{"formula": "TiFe₄In", "sg": "F4̄3m, cubic", "case": "biaxially strained by +2.4% in the (111) plane", "xc": "PBEsol", "remark": "doubtful", "net moment [μB per atom]": 1.03}